First-principles data

We ran r2SCAN-D4//ωB97X-D3(BJ) on the gas-phase dissociative electron attachment e⁻ + Mg(NMe2)(OH) → Mg(OH)⁻ + NMe2 (remark: not checked against measurements) and found that its thermochemical threshold energy at 0 K is 1.54 eV.